We ran r2SCAN on Co substituting for Si at the coincidence interface of Si-terminated CoSi2(111) with bcc Ta(110) (most stable site, one antisite atom per 1.22 nm², matched at 5:8 surface cells, rotated by 24.7°, Ta strained by 0.5% and -1.5%) (remark: an idealized interface, with no sites tried inside the Ta) and found that its d_min(Co-Si) at the antisite atom is 2.33 Å, its nearest-neighbor Co-Co separation around the Co antisite is 2.49 Å, its QTAIM charge of the Co antisite atom is -0.26 e, its Hirshfeld local moment of the Co antisite is 0.00 μ_B and its atomic volume of the Co antisite from Voronoi tessellation is 10.2 Å³.